Calculated properties

[r²SCAN+rVV10] AgRbCl₂ (No. 63): energy offset between the first and second valence bands = 0.13 eV
[r²SCAN+rVV10] C₁₄H₁₄Br₂O₂Se (No. 2): energy offset between the first and second valence bands = 0.00 eV
[r2SCAN] V₂HfCaO₈ (No. 119): energy offset between the first and second valence bands = 0.13 eV
[r²SCAN+rVV10] Cd₂SbP₂I (No. 15): energy offset between the first and second valence bands = 0.05 eV
[r2SCAN] Ba2PmAg5S6 (C2/m): energy offset between the first and second valence bands = 0.29 eV
[r2SCAN] CsLiCeO3 (Cmcm): energy offset between the first and second valence bands = 0.13 eV
[r²SCAN+rVV10] UCs₄Se₅ (No. 79): energy offset between the first and second valence bands = 0.52 eV
[r2SCAN] TaInPdO₆ (No. 102): energy offset between the first and second valence bands = 0.00 eV
[r²SCAN+rVV10] RbCeGaS4 (P21/m): energy offset between the first and second valence bands = 0.50 eV
[r2SCAN] Be₄B₆O₁₂Se (No. 217): energy offset between the first and second valence bands = 0.00 eV
[r2SCAN] Zn₆K₂O₇ (No. 136): energy offset between the first and second valence bands = 0.00 eV
[r²SCAN+rVV10] InAt (Cmcm): energy offset between the first and second valence bands = 0.53 eV